Compound; Symmetry; System; Theory; Remark; Result
TaNb2Si2C5; P3m1, No. 156; -; SevenNet-0 (machine-learned potential); -; bulk modulus 218 GPa
HfScAu8Zn2; P-1, No. 2; -; DFT-HSE06; -; volume 17.6 Å³ per atom
Sr2Ca4TeSe5; C2, No. 5; -; DFT-PBEsol; -; "hole mass (harmonic mean over directions) 0.380 m_e; shear modulus (Hill average) 30.44 GPa; Young's modulus (Hill average) 75.15 GPa; highest zone-centre vibration of the computed cell 226.9 cm⁻¹; energy of mixing from SrCa2Te3 and SrCa2Se3 in the Immm structure 12.11 meV/atom; Poisson's ratio (Hill average) 0.235"
ordered Cd0.8Mg0.2Se0.2Te0.8; R3m, No. 160; -; PET-OMat-S (machine-learned potential); without LO-TO splitting; top optical phonon 257 cm⁻¹
ordered SnS0.2Se0.4Te0.4; R3m, No. 160; constrained to the Pb5SSe2Te2 lattice; DFT-r2SCAN; without LO-TO splitting; top optical phonon 187 cm⁻¹
K2PdH2; I4/mmm, No. 139; -; DFT-r2SCAN; -; hole mass (harmonic mean over directions) 1.125 m_e
Ga3VO7; R3m; +2% biaxial strain in the (11-20) plane, other dimensions held; DFT-PBEsol; without LO-TO splitting; top optical phonon 972 cm⁻¹
WRuAl2; I4/mmm, No. 139; constrained to the WRuNi2 lattice; DFT-PBEsol; -; resistivity at 300 K 12.0 μΩ cm